Within r2SCAN+rVV10, stannite-type copper magnesium tin selenide is found to have a net magnetic moment μ of 0.0 μB per atom. SrMg2In2N4 (Cm, monoclinic) was studied in HSE, where its calculated E_g^dir equals 1.68 eV. CrGe2 (I4/mmm) was studied in r²SCAN, where its density equals 8.02 g/cm^3, its ΔE vs. competing phases equals 217 meV/atom, its cohesive energy of the solid equals 3.54 eV atom⁻¹ and its DOS at the Fermi level equals 0.08 per eV per atom. Within r²SCAN, LiMgTcSi (P4/nmm, tetragonal) is found to have an enthalpy of formation of -0.2 eV atom⁻¹. SrPr2Sc2O7 (I4/mmm) was studied in HSE (remark: 4f levels left out), where its calculated E_g^dir equals 5.23 eV. Within r²SCAN, MgHfB4 (P6/mmm, hexagonal) is found to have a density of 6.93 g/cm^3, a ΔE vs. competing phases of 29 meV/atom, a cohesive energy of the solid of 6.07 eV atom⁻¹ and a DOS at the Fermi level of 0.11 per eV per atom. Within r²SCAN, indium monoantimonide (wavelength: 270, thickness: 10) (remark: only rough, in a semimetal) is found to have a second-highest principal plasma energy divided by the highest of 1. Within r²SCAN, Tl2Ba2Si2O7 (R-3m, rhombohedral) is found to have an enthalpy of formation of -2.5 eV atom⁻¹. Within r²SCAN, Mg2Al2Se5 (P-3m1) is found to have a calculated E_P at the smallest direct gap of 0.88 eV and a calculated absorption onset offset E_onset − E_g of 0.97 eV. Within PBEsol, on the structure from r2SCAN, strontium squarate (I-4m2, tetragonal) is found to have a PBEsol high-frequency dielectric constant of 3.04. Pd2AgH2 (P3m1, trigonal) was studied in PBEsol with the coupling to phonons, where its Sommerfeld coefficient equals 4.14 mJ/(mol K²). W2O3Br4 (C2/m, monoclinic) was studied in r²SCAN, where its enthalpy of formation equals -1.4 eV atom⁻¹. Within r²SCAN, TbNi2Sn (Fm-3m, cubic) (remark: 4f moments left out) is found to have a net magnetic moment μ of 0.0 μB per atom. Within r²SCAN, SrAg4Cd2 (P42/mnm) is found to have a net magnetic moment μ of 0.0 μB per atom. Within r2SCAN+rVV10, from the optical spectrum, Zr2Bi (I4/mmm, tetragonal) is found to have a Drude plasma energy ħω_p of 3.66 eV. Within r2SCAN+U, Li2CoF5 (C2/m, monoclinic) is found to have a calculated E_g^dir of 2.69 eV. LiBaInAs2 (Cmc2_1, orthorhombic) was studied in HSE, where its calculated band gap equals 0.9 eV. RbKPdTe2 (Imm2) was studied in r2SCAN+rVV10, where its average volume per atom equals 33 Å^3/atom. Within r2SCAN+rVV10, BaBr3 (P-1) is found to have an average volume per atom of 35 Å^3/atom. Within r²SCAN, TiWO2(PO4)2 (P1, triclinic) is found to have an ion-clamped dielectric constant (r²SCAN) of 4.12. Within r2SCAN+rVV10, Ca2HgN (P-3m1, trigonal) is found to have an optical transmission window width above the lowest-energy plasmon of 0.00 eV, a width of the spectral range with hyperbolic behavior of 0.97 eV, a C* value in CIELAB colour space of 21, a perceptual lightness L* of 68, an a* of 6 and a b* of 20. Within r²SCAN, divanadium hydride (C222, orthorhombic) is found to have an enthalpy of formation of -0.2 eV atom⁻¹. Sr3TlN (P6_3/mmc, hexagonal) was studied in r2SCAN+rVV10, where its enthalpy of formation equals -0.6 eV atom⁻¹. Within r²SCAN, Cs2CdTiSe4 (Imm2, orthorhombic) is found to have a net magnetic moment μ of 0.0 μB per atom.